When Al substituting for Pt in a sheet of PtS2 (8.33% Al) is calculated with PBEsol, the largest single-site spin moment (m_max) is 0.026 Bohr magnetons. We ran revPBE+D3(BJ) on a sheet of BiSbSeTe2 (R3m) (2 layers) (remark: doubtful) and found that its IP is 4.7 eV. We ran PBE on a neutral native Si interstitial in silicon (R-3m) (biaxially strained by +1% in the (111) plane, supercell of 32 atoms, pure-element chemical potentials) (remark: doubtful: it includes the strain energy of another functional's geometry) and found that its defect formation enthalpy ΔH_f is 4.1 eV. When Co3NiSi4 (R3) is calculated with PBE, the a-axis length is 6.277 Å, the lattice parameter c is 7.726 Å, the D_calc is 6.572 g/cc, the mean nearest-neighbour distance is 2.325 Å and the mean separation ⟨d⟩ between nickel and its 13 closest neighbors is 2.545 Å. We ran PBEsol on SrSn4 (Cmcm) and found that its DOS within ~0.4 eV of E_F is 0.481 states/eV per atom. We ran PBE on a (11-20) slab of SrMg2Bi2 (P-3m1) (9.7 Å thin film) and found that its conduction band minimum below the vacuum level is 3.4 eV. When a sheet of Ge3H (with F for the outermost H) is calculated with r2SCAN, the IP is 7.3 eV. When a free-standing 2D crystal of indium monosulfide (P-6m2) (3L) is calculated with LDA, the IP is 6.0 eV.